DFT results

LDA predicts that Ba2SrCdTe4 (space group P2/m) has a formation energy of -1.41 eV atom⁻¹. r2SCAN gives Fe5RhCu2 (space group I4/mmm) (remark: doubtful: it includes the strain energy of another functional's geometry) a formation energy of 0.06 eV atom⁻¹. r2SCAN+rVV10 gives Sr2Pd3AgBi4 (space group P-4m2) (remark: doubtful: it includes the strain energy of another functional's geometry) a formation energy of -0.56 eV atom⁻¹. TPSS predicts that Cs2BaO2 (space group P-1) (remark: doubtful: it includes the strain energy of another functional's geometry) has a formation energy of -1.58 eV atom⁻¹. r2SCAN gives Zr3Co3Zn2Hg (space group Amm2) (ordering with Pm symmetry, 50% of pairs unlike) a formation energy of -0.23 eV atom⁻¹. r2SCAN gives CuMnZrS4 (space group Imma) a formation energy of -1.19 eV atom⁻¹. r2SCAN predicts that Ga4AsBi3 (space group R3m) has a formation energy of -0.08 eV atom⁻¹. vdW-DF-cx predicts that Pd12AuPb3 (space group P4/mmm) (remark: doubtful: it includes the strain energy of another functional's geometry) has a formation energy of -0.18 eV atom⁻¹. WC gives Ba4SrCdN2Bi2 (space group Cmmm) (remark: doubtful: it includes the strain energy of another functional's geometry) a formation energy of -0.76 eV atom⁻¹. SevenNet-l3i5 (machine-learned potential) predicts that Nb3Cr (space group P4/mmm) has a formation energy of 0.07 eV atom⁻¹. mBEEF predicts that Zr3S2Se4 (space group P3m1) (remark: doubtful: it includes the strain energy of another functional's geometry) has a formation energy of -1.53 eV atom⁻¹. HSE06 predicts that MgTaRh2 (space group P4/mmm) (remark: doubtful: it relaxed to a cell whose proportions differ from the given one's by over 8%) has a formation energy of -0.73 eV atom⁻¹. LDA gives C26H16Se2 (space group P21/c) (remark: doubtful: it includes the strain energy of another functional's geometry) a formation energy of 0.06 eV atom⁻¹. PBEsol predicts that Ag2PdAuSn2 (space group P4/nmm) has a formation energy of -0.20 eV atom⁻¹. SOGGA gives Ru6BSi2 (space group P-62m) a formation energy of -0.33 eV atom⁻¹. PBEsol predicts that Ba2Mg4NiPt (space group Pm) has a formation energy of -0.31 eV atom⁻¹.